Computed values

V3Al (space group Pm-3n, cubic) was studied in OFR2, where its electronic DOS in a window of about ±0.4 eV centered on the Fermi energy equals 1.377 states/eV per atom, its spin polarisation near the Fermi level equals -5.68 % and its maximum local spin moment equals 0.330 Bohr magnetons. Within SOGGA11, Ge substituting for P in In4N2PAs (space group P3m1) (1 in 4) is found to have an electronic DOS in a window of about ±0.4 eV centered on the Fermi energy of 0.146 states/eV per atom. Within r2SCAN, Cu_Au in TiAu4Zn3 (space group P4/mmm, tetragonal) (sublattice concentration 1/16) is found to have an electronic DOS in a window of about ±0.4 eV centered on the Fermi energy of 0.474 states/eV per atom. Si_Ge in Y3NiAl3Ge2 (space group P31m, trigonal) (sublattice concentration 1/6) was studied in v2-sregTM, where its electronic DOS in a window of about ±0.4 eV centered on the Fermi energy equals 0.444 states/eV per atom. Neutral V_C (next to 6 Nb) in Nb2WAlC2 (space group P6_3mc, hexagonal) (periodic cell with 48 atoms) was studied in r2SCAN, where its electronic DOS in a window of about ±0.4 eV centered on the Fermi energy equals 0.389 states/eV per atom. Within PBEsol, ZrRh2Cu (space group P4/mmm, tetragonal) is found to have an electronic DOS in a window of about ±0.4 eV centered on the Fermi energy of 0.816 states/eV per atom. Within HSE06, Fe_Al in 211 MAX phase Nb2AlC (doped with 25% iron) is found to have an electronic DOS in a window of about ±0.4 eV centered on the Fermi energy of 0.313 states/eV per atom, a spin polarisation near the Fermi level of 1.89 %, a total spin moment per cell of 2.008 Bohr magnetons and a maximum local spin moment of 3.072 Bohr magnetons. Within HISS, Zr2GaN (space group R3m) is found to have an electronic DOS in a window of about ±0.4 eV centered on the Fermi energy of 0.299 states/eV per atom. ZrTa2Ir2Ga2 (space group R-3m, rhombohedral) was studied in r2SCAN, where its electronic DOS in a window of about ±0.4 eV centered on the Fermi energy equals 0.330 states/eV per atom. Within r2SCAN, neutral V_Sb in Ti4SiC2Sb (space group P-6m2, hexagonal) (periodic cell with 32 atoms) is found to have an electronic DOS in a window of about ±0.4 eV centered on the Fermi energy of 0.508 states/eV per atom. Within HSE06, neutral H_i in In5Ga3Te8 (space group I4/mmm, tetragonal) (periodic cell with 32 atoms) is found to have an electronic DOS in a window of about ±0.4 eV centered on the Fermi energy of 0.333 states/eV per atom. MgNiP (space group P4/nmm) was studied in r2SCAN, where its electronic DOS in a window of about ±0.4 eV centered on the Fermi energy equals 0.527 states/eV per atom. Sc5AsTe5 (space group C2/m, monoclinic) was studied in HSE06, where its electronic DOS in a window of about ±0.4 eV centered on the Fermi energy equals 0.309 states/eV per atom. Zr_W in W2Rh9Ga (space group P4/mmm, tetragonal) (sublattice concentration 1/8) was studied in GAM, where its electronic DOS in a window of about ±0.4 eV centered on the Fermi energy equals 0.786 states/eV per atom. Si substituting for As in YPt5As (space group P4/mmm) (1 in 4) was studied in AM05, where its electronic DOS in a window of about ±0.4 eV centered on the Fermi energy equals 0.237 states/eV per atom. Within LDA, a neutral Zr vacancy in Zr3InB (space group Pm-3m) (35-atom cell) is found to have an electronic DOS in a window of about ±0.4 eV centered on the Fermi energy of 0.620 states/eV per atom. A neutral Ge vacancy (site 8 of 8) in SnGe4 (space group Cm) (30-atom cell) was studied in LDA, where its electronic DOS in a window of about ±0.4 eV centered on the Fermi energy equals 0.234 states/eV per atom. Sb substituting for Te (next to 4 Ag and 2 Bi) in Ag3BiTe4 (space group C2/m) (1 in 12) was studied in MS-PBEl, where its electronic DOS in a window of about ±0.4 eV centered on the Fermi energy equals 0.424 states/eV per atom. Pd_Au in MgAuCu2 (space group I4/mmm, tetragonal) (doped with 20% palladium) was studied in HSE06, where its electronic DOS in a window of about ±0.4 eV centered on the Fermi energy equals 0.249 states/eV per atom. Neutral Zr_Ge in ZrNbGe2Sb2 (space group P4mm, tetragonal) (periodic cell with 24 atoms) was studied in OFR2, where its electronic DOS in a window of about ±0.4 eV centered on the Fermi energy equals 0.393 states/eV per atom. Ba2IrO4 (space group I4/mmm, tetragonal) was studied in r2SCAN, where its electronic DOS in a window of about ±0.4 eV centered on the Fermi energy equals 0.451 states/eV per atom. Neutral V_Zn in CaZnSi (space group P6_3/mmc, hexagonal) (periodic cell with 54 atoms) was studied in HSE12, where its electronic DOS in a window of about ±0.4 eV centered on the Fermi energy equals 0.091 states/eV per atom. Within HSE06, AgSnSb (space group P3m1, trigonal) is found to have an electronic DOS in a window of about ±0.4 eV centered on the Fermi energy of 0.365 states/eV per atom. Bi_Sc in Sc2Zr3N4 (space group P-3m1, trigonal) (sublattice concentration 1/8) was studied in MS-PBEl, where its electronic DOS in a window of about ±0.4 eV centered on the Fermi energy equals 0.347 states/eV per atom.